Calculated properties

- rock-salt HfC in Fm-3m, +1% uniaxial strain along [110]: hybrid DFT (HSE06) lowest optical phonon at the zone centre (negative if imaginary) 406.2 cm⁻¹
- ScZrIr2 in C2/m, #12: PET-MAD-S 1.6 (machine-learned potential) volume 17.3 Å³/atom
- TaTiN2 in Cmc2_1, #36, cell parameters taken from TaWN2: DFT (r2SCAN) density of states within about 0.2 eV of the Fermi level 0.641 states/eV per atom
- Hf3SSe4Te in P3m1, #156, +1% strain along [11-20], no Poisson relaxation: rVV10 density of states within about 0.2 eV of the Fermi level 0.203 states/eV per atom, energy relative to the unstrained cell 0.781 meV/atom, uniaxial stress, positive in tension 1.033 GPa
- Zr2Nb2Cu in I4/mmm, #139: SCAN computed band gap 0.00 eV
- Ta5Cr in C2/m, #12, ε_[001] = +2%, uniaxial: HSEsol density of states within about 0.2 eV of the Fermi level 0.827 states/eV per atom, energy relative to the unstrained cell 3.811 meV/atom, uniaxial stress, positive in tension 3.701 GPa
- MgVN2 in R-3m, #166: hybrid DFT (HSE06) formation energy -0.98 eV/atom
- GaN (gallium mononitride) in R3m, #160, at 7.5 GPa: DFT (r2SCAN) change in volume -3.472 %
- BaZnAlSi2 in I-4m2, #119: DFT (PBEsol) resistivity times mean free path, ρλ (in the basal plane) 17.95 10⁻¹⁶ Ω m², resistivity times mean free path, ρλ (along c) 10.46 10⁻¹⁶ Ω m², Poisson's ratio (Hill average) 0.303, longitudinal speed of sound in a polycrystal 4.791 km/s, transverse speed of sound in a polycrystal 2.546 km/s, elastic Debye temperature 310.7 K
- Sr2K3TlO4 in Cm: HLE16 (remark: doubtful) mean electron effective mass 1.62 m_e
- Ba2TiPtO6 in Fm-3m: DFT (PBEsol) volume 12.6 Å³/atom
- YZn2Al2 in I4/mmm, #139: DFT (r2SCAN) density 5.009 g/cm³, mean distance to the nearest neighbour 2.595 Å, lattice constant a 4.079 Å, lattice constant c 10.91 Å, mean distance from the Y site to its 16 nearest neighbours 3.262 Å
- Na3AgBr3I in Pm-3m, #221: DFT (PBEsol) mean electronic relative permittivity 3.908, long-wavelength refractive index (mean over directions) 1.977, birefringence (extraordinary less ordinary index) 0.000
- PdPtH6 in R-3, #148: PET-MAD-S 1.6 (machine-learned potential) elastic constant C44 12.82 GPa, Poisson's ratio (Hill average) 0.349, longitudinal speed of sound in a polycrystal 2.921 km/s, transverse speed of sound in a polycrystal 1.406 km/s, elastic Debye temperature 231.7 K
- stannite Cu2HgGeS4 in I-42m, +1% biaxial strain in the (110) plane: DFT (PBEsol) lowest optical phonon at the zone centre (negative if imaginary) 44.63 cm⁻¹
- MgTaRh2 in P4/mmm, #123: PET-OMAD-S (machine-learned potential) (remark: without LO-TO splitting) highest zone-center phonon frequency 286 cm-1
- Zr2N2Te in P6_3/mmc, #194: hybrid DFT (HSE06) volume 16.5 Å³/atom
- PtNiSi in P4_2/mmc, #131: DFT (r2SCAN) volume 13.9 Å³/atom
- Mg2Sc2MoWO8 in C2/m, #12, ε_[010] = +0.75%, uniaxial: DFT (r2SCAN) (remark: not the ground state) volume 11.7 Å³/atom
- Cs2HfCl4Br2 in C2/m, #12: DFT (PBEsol) volume 31.8 Å³/atom
- SrAlGaGe2 in I-4m2, #119: DFT (PBEsol) lowest optical phonon at the zone centre (negative if imaginary) 73.33 cm⁻¹
- Sn2Ge2RuP4 in P1, #1: DFT-LDA (remark: doubtful: it includes the strain energy of another functional's geometry) formation energy -0.19 eV/atom
- Zn4S2SeTe in P4mm, #99: DFT-LDA density of states within about 0.2 eV of the Fermi level 0.124 states/eV per atom
- Ti2TaPd3Ge3 in Amm2, #38: r2SCAN+SOC volume 15.6 Å³/atom
- FePtCu2 in P4mm, #99: PET-OMat-S (machine-learned potential) bulk modulus 161 GPa
- Ta2W3Mo2 in R-3m, #166: hybrid DFT (HSE06) volume 16.2 Å³/atom
- Cr6PdPtN2 in Fm-3m, +2.25% shear strain between [001] and [110]: DFT (r2SCAN) (remark: doubtful: the cells may be in different spin or electronic states, so their differences needn't come from the stated change; without LO-TO splitting) highest zone-center phonon frequency 706 cm-1
- Ca2Pt3Rh in R-3m: PET-OMAD-S (machine-learned potential) bulk modulus 141 GPa
- Li3PO4 (lithium orthophosphate) in I-42m, #121: GAM mean electron effective mass 0.61 m_e
- chalcopyrite copper aluminium ditelluride: r2SCAN+D3(BJ)-ATM volume 27.0 Å³/atom
- Sc3Ru2Au in P4/mmm, #123: DFT (r2SCAN) resistivity from phonons at 300 K (along c) 8.440 μΩ cm, electron-phonon coupling constant λ 0.175, electrons' mean free path at 300 K 18.34 nm
- β-yttrium trialuminide: HISS (remark: doubtful: it includes the strain energy of another functional's geometry) energy relative to the P63/mmc structure 4.48 meV/atom